DFT results

hybrid DFT (HSE06) gives Mg7OsMo16O56 in P1 a computed fundamental gap including spin–orbit effects of 1.47 eV, a mass density of 3.57 g/cm3 and an energy relative to the most stable decomposition products of 20 meV per atom.
r²SCAN0 predicts that KZn₇Pd₇NbF₄₈ in P1 has a V/N of 12.5 Å³/atom.
DFT (r2SCAN) predicts that the (010) surface of Sc3As2S in Immm has a WF of 3.36 eV.
r²SCAN+rVV10 predicts that ZrTaOs₂ in Fm3̄m has a V/N of 16.5 Å³/atom.
r²SCAN+U, scaled to measurement gives CaAl2O4 in P21/m a Mn²⁺ luminescence energy from r2SCAN+U of 1.81 eV.
DFT (r2SCAN) gives the (11-1) surface of Ba3V4O13 in C2/c a surface energy σ of 0.50 J/m2.
DFT (r2SCAN) predicts that LiHg10Zn6RuO18 in P1 has a mass density of 8.69 g/cm3, an energy relative to the most stable decomposition products of 143 meV per atom, a cohesive energy of the solid of 2.83 eV/atom and a density of states at the Fermi level of 0.07 per eV per atom.
r²SCAN+rVV10 predicts that Ca₂MgSn₃Te₆(011̄4) surface in P3̄m1 has a surface energy σ of 0.39 J/m2.
DFT (r2SCAN) gives ordered CdSe₀.₇₅S₁.₂₅ in R3 a shallow-acceptor binding energy (hydrogenic effective-mass model) of 50.2 meV, an a_B* of a hydrogen-like acceptor of 10.2 Å, an ionisation energy of a hydrogen-like donor of 43.2 meV, an a_B* of a hydrogen-like donor of 11.8 Å and a static relative permittivity ε_r screening a point charge of 14.3.
r²SCAN+rVV10 gives Ca₂YN₂ in R3̄m a mass density of 3.31 g/cm3, an energy relative to the most stable decomposition products of 16 meV per atom, a cohesive energy of the solid of 5.03 eV/atom and a density of states at the Fermi level of 0.14 per eV per atom.
DFT (r2SCAN) gives CaGe in Cmcm a modulus of rigidity of 38 GPa and a Young modulus of 91 GPa.
DFT (r2SCAN) gives Ti₆C₄Sb₃ in P6̄m2 a mass density of 5.87 g/cm3, a cohesive energy of the solid of 5.89 eV/atom and a density of states at the Fermi level of 0.374 per eV per atom.
r²SCAN+rVV10 predicts that Sr₂MgCdAs₂Te in R3m has an E_f of -1.27 eV/atom.
DFT (r2SCAN) predicts that a neutral Pt vacancy in Mg₃₀Pt₁₇Zn₂ in P4̄m2 (in the platinum-rich limit) has a defect formation energy of 0.49 eV.
r²SCAN+rVV10 gives K₃Ir₄P₄(001) surface in I4/mmm a surface energy σ of 0.21 J/m2.
HSE06+D3 predicts that GeSi₁₁C₁₂ in Pm has a net spin moment of 0.00 μB per atom.
r²SCAN+rVV10 predicts that K₂B₃C₃ in P321 has a V/N of 22.6 Å³/atom.
DFT (r2SCAN) gives Fe₂MnSn(110) surface in P4/mmm a surface energy σ of 1.42 J/m2.
DFT (r2SCAN) gives Hf₃GaC₂ in P3̄m1 an E_f of -0.94 eV/atom.
DFT (r2SCAN) gives Mg3Cr2F12 in P-421m a modulus of rigidity of 42 GPa and a Young modulus of 107 GPa.
DFT (r2SCAN) gives LaRu₂P₂ in I4/mmm a mass density of 7.52 g/cm3, an energy relative to the most stable decomposition products of -86 meV per atom, a cohesive energy of the solid of 5.81 eV/atom and a density of states at the Fermi level of 0.55 per eV per atom.
DFT (r2SCAN) gives Sc₂NiSi₆ in Cmmm a net spin moment of 0.00 μB per atom.
DFT (r2SCAN) gives LiZnVO4 in R3 a V/N of 12.9 Å³/atom.
DFT (r2SCAN) predicts that Zn₈Ga₃CrO₈N₄ in P1 has a net spin moment of 0.00 μB per atom.